DFT results

Nb3Br8 (R-3m), +1% biaxial strain in the (0001) plane by PBE+D3(BJ) => lattice parameter along the a axis 7.125 Å, lattice constant c 38.37 Å, calculated density 5.422 g cm⁻³, average nearest-neighbour interatomic distance 2.625 Å, shortest center-to-vertex distance in the Nb coordination polyhedron 2.565 Å, distance from niobium to the furthest atom in its first coordination sphere 2.880 Å [experimental value: unstrained Nb3Br8 (β, R-3m): a = 7.08, c = 38.975 Å, density = 5.404 g/cm³ (X-ray density)]
CuAl2-type AgIn2, +1.6% biaxial strain in (001), no Poisson relaxation by r²SCAN (remark: doubtful: the k-mesh, or the interpolation on it, may be too coarse) => density of states within about 0.2 eV of the Fermi energy 0.398 states/eV per atom, energy relative to the unstrained structure 4.987 meV/atom, avg. in-plane stress (+ = tension) 2.006 GPa
Ga5AsSb4 (R3m) by GGA-PBEsol => density of states within about 0.2 eV of the Fermi energy 0.028 states/eV per atom
ZrSSe, two-dimensional structure by vdW-DF2 => electron affinity (EA) 5.45 eV
face-centered cubic elemental tantalum by r²SCAN => theoretical band gap 0.00 eV [experimental value: Ta (Im-3m): band gap = 0 eV (a metal, no gap)]
Ca2F3Cl (R3m) by SevenNet-0 (machine-learned potential) => K0 49 GPa
Ge7Sn5 (R3) by GFN1-xTB (tight binding) => K0 67 GPa
ditantalum pentoxide (Ta2O5) (Cm), sheared by +3% between the [010] and [001] axes by GGA-PBEsol => directionally averaged hole effective mass (harmonic mean) 2.304 mₑ, energy relative to the unstrained structure 2.282 meV/atom, shear stress τ 1.872 GPa
Ti6BiSb (P-6m2) by GGA-PBE => ΔHf -0.22 eV atom⁻¹
Sn2GeSiO8 (I-4) by DFT-LDA => me* 0.23 mₑ
CuAl3 (P4/mmm) by GGA-PBE => density of states within about 0.2 eV of the Fermi energy 0.298 states/eV per atom, ⟨vF⟩ 11.11 10⁵ m/s, Drude plasma energy ħω_p averaged over directions 9.400 eV, unscreened plasma energy in the basal plane 9.932 eV, free-carrier plasma energy in the c direction 8.233 eV, directionally averaged resistivity–mean free path product 7.358 10⁻¹⁶ Ω m²
Sc3Ga2N5 (I4/mmm), +2% (100) biaxial strain by GGA-PBEsol => lattice constant c 21.90 Å, calculated density 5.252 g cm⁻³, average nearest-neighbour interatomic distance 2.123 Å, shortest center-to-vertex distance in the Ga coordination polyhedron 2.019 Å, distance from gallium to the furthest atom in its first coordination sphere 2.231 Å, lattice strain Δd/d0 of the (100) planes -0.974 %
HfZrTi2Si8 (Cm) by GGA-PBEsol => density of states within about 0.4 eV of the Fermi energy 0.281 states/eV per atom
GeSi2C2Sn (P3m1) by rSCAN => density of states within about 0.2 eV of the Fermi energy 0.278 states/eV per atom
PtNi (P4/nmm) by GGA-PBEsol => theoretical band gap 0.00 eV [experimental value: Pt0.5Ni0.5 (alloy, disordered fcc, Fm-3m): band gap = 0 eV (a metal, no gap)]
SnSiO4 (P2) by HSE06@PBE => theoretical direct band gap 4.560 eV